DFT results

According to LAK with a full core hole on r2SCAN geometries, a hydroxyl's O at interstitial H (charge +1) in amorphous indium zinc oxide with an atomic In:Zn ratio of 1:2 (remark: such values missed their lab check; a learned potential made the glass; some sites aren't minima in HSE06; some sites include a lasting rearrangement of the glass) has a 27-site average of the O K-shell photoabsorption threshold E_th (0.25 Mb crossing, 1 eV smearing, calibrated to the experimental ZnO peak position) of 533.38 eV, an O K-edge XANES onset energy (minimum across 27 sites, 0.25 Mb cross-section criterion, 1 eV broadening, energy scale aligned with the measured ZnO peak) of 532.78 eV, an onset energy E_onset of the O K absorption edge at 0.25 Mb (largest of 27 site values, 1 eV broadening, calibrated against the measured ZnO peak) of 533.94 eV, a spread (1 s.d.) of the X-ray absorption onset at the oxygen K edge among 27 sites of 0.28 eV, a ⟨E_onset⟩ of the O K edge (mean of 3 sites coordinated to 2 In, σ_abs = 0.25 Mb, broadening 1 eV, aligned to exp. ZnO peak) of 533.13 eV and a mean O K-edge leading-edge position at 0.25 Mb for the 6 sites with 2 In and 1 Zn in the first coordination shell (1 eV broadening, calibrated to the experimental ZnO peak position) of 533.40 eV.
According to r2SCAN with a full core hole, an O atom (neighbours Ga at 1.93 Å (which has 4 O), In at 2.11 Å (5 O), In at 2.13 Å (5 O), In at 2.24 Å (6 O)) in amorphous oxide with a metal composition of In:Ga:Zn = 4:1:1 (defect-free, quenched sample 5, 1 eV broadening, energy scale calibrated to ZnO's measured peak) (remark: such values missed their lab check; a learned potential made the glass) has an O K-edge onset energy (σ = 0.25 Mb) of 531.72 eV, a centroid energy of the O K-edge absorption spectrum between 528 and 548 eV of 538.86 eV, an oxygen K-edge absorption peak energy (1st of 5 peaks) of 534.1 eV, an O K-edge XAS peak position (peak 2 of 5) of 536.6 eV, an energy position of peak 3 of 5 in the O K-edge absorption spectrum of 539.0 eV and a X-ray absorption peak energy E_p (O K edge, 4th of 5 peaks) of 544.2 eV.
According to r2SCAN with half a core hole, the O atom (of those within 4 Å) whose 1s level changes most at an O vacancy (charge 0) in amorphous indium gallium oxide with an atomic In:Ga ratio of 1:1 (remark: such values missed their lab check; a learned potential made the glass; some sites may ionize in a larger cell; some sites aren't minima in HSE06; some sites include a lasting rearrangement of the glass) has a 32-site average of the O K-shell photoabsorption threshold E_th (0.25 Mb crossing, 1 eV smearing, calibrated to the experimental ZnO peak position) of 531.59 eV, an O K-edge XANES onset energy (minimum across 32 sites, 0.25 Mb cross-section criterion, 1 eV broadening, energy scale aligned with the measured ZnO peak) of 530.53 eV, an onset energy E_onset of the O K absorption edge at 0.25 Mb (largest of 32 site values, 1 eV broadening, calibrated against the measured ZnO peak) of 533.45 eV, a spread (1 s.d.) of the X-ray absorption onset at the oxygen K edge among 32 sites of 0.70 eV, a ⟨E_onset⟩ of the O K edge (mean of 5 sites coordinated to 3 Ga, σ_abs = 0.25 Mb, broadening 1 eV, aligned to exp. ZnO peak) of 532.80 eV and a mean O K-edge leading-edge position at 0.25 Mb for the 11 sites with 2 In and 1 Ga in the first coordination shell (1 eV broadening, calibrated to the experimental ZnO peak position) of 531.16 eV.
At the r2SCAN with half a core hole level, an O atom (neighbours Zn at 1.87 Å (which has 4 O), Zn at 1.91 Å (4 O), Zn at 1.93 Å (4 O)) in amorphous gallium zinc oxide with an atomic Ga:Zn ratio of 1:5 (defect-free, quenched sample 2, 1 eV broadening, energy scale calibrated to ZnO's measured peak) (remark: such values missed their lab check; a learned potential made the glass) shows an O K-edge onset energy (σ = 0.25 Mb) of 531.52 eV, a centroid energy of the O K-edge absorption spectrum between 528 and 548 eV of 538.75 eV, an oxygen K-edge absorption peak energy (1st of 3 peaks) of 536.5 eV, an O K-edge XAS peak position (peak 2 of 3) of 544.4 eV and an energy position of peak 3 of 3 in the O K-edge absorption spectrum of 547.0 eV.
According to r2SCAN with a full core hole, an O atom (neighbours Ga at 1.98 Å (which has 5 O), Ga at 2.03 Å (5 O), In at 2.22 Å (6 O), In at 2.24 Å (6 O)) in amorphous indium gallium oxide with an atomic In:Ga ratio of 3:1 (defect-free, quenched sample 7, 1 eV broadening, energy scale calibrated to ZnO's measured peak) (remark: such values missed their lab check; a learned potential made the glass) has an O K-edge onset energy (σ = 0.25 Mb) of 532.01 eV, a centroid energy of the O K-edge absorption spectrum between 528 and 548 eV of 538.59 eV, an oxygen K-edge absorption peak energy (1st of 3 peaks) of 534.0 eV, an O K-edge XAS peak position (peak 2 of 3) of 536.4 eV and an energy position of peak 3 of 3 in the O K-edge absorption spectrum of 539.7 eV.
According to r2SCAN with half a core hole, an O atom (neighbours In at 2.05 Å (which has 4 O), In at 2.16 Å (6 O), In at 2.38 Å (6 O), In at 2.41 Å (6 O); 1.82 Å from the defect) at an O vacancy (charge +2; the missing O was bonded to 3 In; nearest metals In at 2.2 Å, In at 2.4 Å, In at 2.6 Å, In at 3.2 Å and Zn at 3.3 Å) in amorphous indium zinc oxide with an atomic In:Zn ratio of 2:1 (1 eV broadening, energy scale calibrated to ZnO's measured peak) (remark: such values missed their lab check; a learned potential made the glass) has an O K-edge onset energy (σ = 0.25 Mb) of 530.95 eV, a centroid energy of the O K-edge absorption spectrum between 528 and 548 eV of 538.12 eV, an oxygen K-edge absorption peak energy (1st of 3 peaks) of 533.5 eV, an O K-edge XAS peak position (peak 2 of 3) of 538.5 eV and an energy position of peak 3 of 3 in the O K-edge absorption spectrum of 540.5 eV.
According to r2SCAN with a full core hole, an O atom (neighbours Ga at 1.88 Å (which has 4 O), Ga at 1.96 Å (5 O), Ga at 2.03 Å (5 O), In at 2.33 Å (6 O)) in amorphous indium gallium oxide with an atomic In:Ga ratio of 1:2 (defect-free, quenched sample 3, 1 eV broadening, energy scale calibrated to ZnO's measured peak) (remark: such values missed their lab check; a learned potential made the glass) has an O K-edge onset energy (σ = 0.25 Mb) of 533.25 eV, a centroid energy of the O K-edge absorption spectrum between 528 and 548 eV of 538.92 eV, an oxygen K-edge absorption peak energy (1st of 3 peaks) of 534.7 eV, an O K-edge XAS peak position (peak 2 of 3) of 538.5 eV and an energy position of peak 3 of 3 in the O K-edge absorption spectrum of 545.3 eV.
At the LAK with a full core hole on r2SCAN geometries level, an O atom (neighbours Ga at 1.85 Å (which has 4 O), Ga at 1.89 Å (5 O), Ga at 1.92 Å (5 O)) in amorphous Ga₂O₃ (a-Ga₂O₃) (defect-free, quenched sample 6, 1 eV broadening, energy scale calibrated to ZnO's measured peak) (remark: such values missed their lab check; a learned potential made the glass) shows an O K-edge onset energy (σ = 0.25 Mb) of 532.57 eV, a centroid energy of the O K-edge absorption spectrum between 528 and 548 eV of 539.17 eV, an oxygen K-edge absorption peak energy (1st of 4 peaks) of 534.0 eV, an O K-edge XAS peak position (peak 2 of 4) of 537.1 eV, an energy position of peak 3 of 4 in the O K-edge absorption spectrum of 540.3 eV and a X-ray absorption peak energy E_p (O K edge, 4th of 4 peaks) of 545.9 eV.
According to r2SCAN with a full core hole, an O atom (of a hydroxyl; neighbours In at 2.16 Å (which has 6 O), In at 2.22 Å (5 O), In at 2.46 Å (6 O); H at 0.970 Å; 0.97 Å from the defect) at interstitial H (charge +1; as a hydroxyl; nearest metals In at 2.5 Å, In at 2.6 Å, In at 2.6 Å, In at 2.8 Å and In at 3.1 Å) in amorphous In-Ga-Zn oxide (In:Ga:Zn = 10:1:1) (1 eV broadening, energy scale calibrated to ZnO's measured peak) (remark: such values missed their lab check; a learned potential made the glass; includes a lasting rearrangement of the glass) has an O K-edge onset energy (σ = 0.25 Mb) of 533.16 eV, a centroid energy of the O K-edge absorption spectrum between 528 and 548 eV of 539.25 eV, an oxygen K-edge absorption peak energy (1st of 3 peaks) of 535.3 eV, an O K-edge XAS peak position (peak 2 of 3) of 540.0 eV and an energy position of peak 3 of 3 in the O K-edge absorption spectrum of 541.6 eV.
At the LAK with a full core hole on r2SCAN geometries level, an O atom (neighbours In at 2.07 Å (which has 5 O), In at 2.10 Å (5 O), In at 2.18 Å (5 O), In at 2.46 Å (6 O)) in amorphous oxide with a metal composition of In:Ga:Zn = 5:1:3 (defect-free, quenched sample 5, 1 eV broadening, energy scale calibrated to ZnO's measured peak) (remark: such values missed their lab check; a learned potential made the glass) shows an O K-edge onset energy (σ = 0.25 Mb) of 531.40 eV, a centroid energy of the O K-edge absorption spectrum between 528 and 548 eV of 538.25 eV, an oxygen K-edge absorption peak energy (1st of 2 peaks) of 533.0 eV and an O K-edge XAS peak position (peak 2 of 2) of 537.4 eV.
According to r2SCAN with a full core hole, an O atom (neighbours Zn at 1.93 Å (which has 4 O), Zn at 2.00 Å (4 O), In at 2.10 Å (5 O), Zn at 2.16 Å (5 O); 2.53 Å from the defect) at an O vacancy (charge +2; the missing O was bonded to 3 In and 2 Zn; nearest metals In at 2.5 Å, In at 2.5 Å, Zn at 2.5 Å, In at 2.6 Å and Zn at 2.7 Å) in amorphous In-Zn oxide (In:Zn = 1:5) (1 eV broadening, energy scale calibrated to ZnO's measured peak) (remark: such values missed their lab check; a learned potential made the glass) has an O K-edge onset energy (σ = 0.25 Mb) of 531.76 eV, a centroid energy of the O K-edge absorption spectrum between 528 and 548 eV of 538.30 eV, an oxygen K-edge absorption peak energy (1st of 2 peaks) of 535.3 eV and an O K-edge XAS peak position (peak 2 of 2) of 536.8 eV.
According to r2SCAN with half a core hole, an O atom (neighbours Ga at 1.93 Å (which has 4 O), In at 2.23 Å (5 O), In at 2.24 Å (6 O), In at 2.31 Å (5 O)) in amorphous In-Ga-Zn oxide (In:Ga:Zn = 3:1:2) (defect-free, quenched sample 5, 1 eV broadening, energy scale calibrated to ZnO's measured peak) (remark: such values missed their lab check; a learned potential made the glass) has an O K-edge onset energy (σ = 0.25 Mb) of 531.91 eV, a centroid energy of the O K-edge absorption spectrum between 528 and 548 eV of 538.41 eV, an oxygen K-edge absorption peak energy (1st of 3 peaks) of 533.6 eV, an O K-edge XAS peak position (peak 2 of 3) of 535.2 eV and an energy position of peak 3 of 3 in the O K-edge absorption spectrum of 538.6 eV.
At the r2SCAN with a full core hole level, the mean spectrum of 8 random O atoms in amorphous gallium zinc oxide with an atomic Ga:Zn ratio of 1:1 (defect-free, quenched sample 7, 1 eV broadening, energy scale calibrated to ZnO's measured peak) (remark: such values missed their lab check; a learned potential made the glass) shows an O K-edge onset energy (σ = 0.25 Mb) of 532.41 eV, a centroid energy of the O K-edge absorption spectrum between 528 and 548 eV of 538.66 eV and an O K-edge absorption peak energy (single peak) of 534.7 eV.
According to LAK with a full core hole on r2SCAN geometries, an O atom (neighbours Ga at 1.81 Å (which has 4 O), Zn at 1.89 Å (4 O), Zn at 1.93 Å (4 O)) in a-InGaZnO₄ at a low density of 4.75 g/cm³ (defect-free, quenched sample 8, 1 eV broadening, energy scale calibrated to ZnO's measured peak) (remark: such values missed their lab check; a learned potential made the glass) has an O K-edge onset energy (σ = 0.25 Mb) of 532.02 eV, a centroid energy of the O K-edge absorption spectrum between 528 and 548 eV of 538.55 eV, an oxygen K-edge absorption peak energy (1st of 2 peaks) of 535.2 eV and an O K-edge XAS peak position (peak 2 of 2) of 537.9 eV.
According to r2SCAN with a full core hole, an O atom (neighbours In at 2.10 Å (which has 5 O), In at 2.11 Å (5 O), In at 2.14 Å (5 O); 1.68 Å from the defect) at an O vacancy (charge +2; the missing O was bonded to 3 In and 1 Zn; nearest metals In at 2.2 Å, In at 2.3 Å, Zn at 2.7 Å, In at 2.7 Å and In at 3.4 Å) in amorphous In-Zn oxide (In:Zn = 5:1) (1 eV broadening, energy scale calibrated to ZnO's measured peak) (remark: such values missed their lab check; a learned potential made the glass) has an O K-edge onset energy (σ = 0.25 Mb) of 531.33 eV, a centroid energy of the O K-edge absorption spectrum between 528 and 548 eV of 538.28 eV, an oxygen K-edge absorption peak energy (1st of 3 peaks) of 532.8 eV, an O K-edge XAS peak position (peak 2 of 3) of 535.8 eV and an energy position of peak 3 of 3 in the O K-edge absorption spectrum of 546.7 eV.
At the r2SCAN with a full core hole level, an O atom (of a hydroxyl; neighbours Zn at 2.04 Å (which has 5 O), In at 2.23 Å (6 O), In at 2.38 Å (7 O); H at 0.970 Å; 0.97 Å from the defect) at interstitial H (charge +1; as a hydroxyl; nearest metals In at 2.5 Å, In at 2.7 Å, In at 2.7 Å, In at 2.7 Å and Zn at 2.7 Å) in amorphous oxide with a metal composition of In:Ga:Zn = 2:2:1 (1 eV broadening, energy scale calibrated to ZnO's measured peak) (remark: such values missed their lab check; a learned potential made the glass; includes a lasting rearrangement of the glass) shows an O K-edge onset energy (σ = 0.25 Mb) of 533.48 eV, a centroid energy of the O K-edge absorption spectrum between 528 and 548 eV of 539.50 eV, an oxygen K-edge absorption peak energy (1st of 2 peaks) of 536.7 eV and an O K-edge XAS peak position (peak 2 of 2) of 541.3 eV.